PET-OMat-S (machine-learned potential) run on Cu5S3Se2 [R3m] finished: K0 = 79 GPa
MACE-MPA-0 (machine-learned potential) run on Lu2YAlO6 [I4/m, no. 87] finished: lowest q = 0 optical phonon frequency ν_opt (minus sign if imaginary) = -255.5 cm⁻¹
DFT (PBEsol) run on AuCu3Sn4 [P2/m, no. 10], uniaxial [100] strain of +3%, laterally clamped finished: E(ε) − E(0) = 7.965 meV/atom, uniaxial normal stress (compression negative) = 4.492 GPa
DFT (PBEsol) run on TiWCP [R3m, no. 160] finished: atomic volume = 12.4 Å³/atom